Calculated properties

At the HSE06 level, Mn₄NbP₂(001) surface [P4₂/mnm] (thickness t = 5.4 Å) shows a calculated band gap of 0.00 eV.
According to HSE06, the (010) surface of Sr2Zn3O5 [Immm] (8.4 Å film) has a γ_surf of 0.66 J/m^2.
At the r2SCAN+D3(BJ)+SOC level, PdRhBaSb₂(100) surface [P4/nmm] (thickness t = 7.0 Å) shows a calculated band gap of 0.00 eV.
According to PET-MAD-S 1.6+D3(BJ) (machine-learned potential), Cu2CdGeSe2Te2 [P1] has a volume per atom of 25.3 A^3/atom.
At the vdW-DF2 level, Au substituting for Pd (site 3 of 3) in Sr2Pd4Ge3Si [P-4m2] (1 in 16) (remark: doubtful: it includes the strain energy of another functional's geometry) shows a substitutional energy of 0.49 eV.
At the HSE06 level, lithium at the nickel position (LiNi) in CuAl2-type NiTa₂ [I4/mcm] (x_Li = 25%) shows a DOS within ~0.4 eV of EF of 0.718 states/eV per atom.
At the HSE06+D3 level, Si₂S₃Se [Cm] shows a calculated largest energy gap near the Fermi level of 3.737 eV and a calculated HOMO-LUMO energy gap ΔEHL of 3.737 eV.
According to r2SCAN+SOC, a neutral zinc vacancy defect (VZn) in GaZnIr [P6̄2m] (27-atom supercell, elemental reference states) (remark: doubtful: it includes the strain energy of another functional's geometry) has a ΔEf of 1.43 eV.